{"compound": "InNbO4", "space_group": "P2/c", "system": "interstitial In", "method": "hybrid DFT (HSE06)", "zero-phonon energy for hole capture at a centre of charge +2 [eV]": 3.70, "relaxation energy E_rel (hole capture, initial charge +2) [eV]": 0.95, "average vibrational quantum for hole capture by a center of charge +2 [meV]": 79, "lower bound on the Huang–Rhys factor S for hole capture in charge state +2": 12.1, "crossing-point barrier for nonradiative multiphonon hole capture by the center in charge state +2 [eV]": 1.99, "emission peak energy for radiative hole capture in charge state +2 [eV]": 2.75}
{"compound": "Ta₆Mg₃O₁₁ (0001)", "space_group": "P3̄m1, No. 164", "system": "top layer Mg, then 3 O", "method": "DFT (r2SCAN)", "electron work function [eV]": 3.09}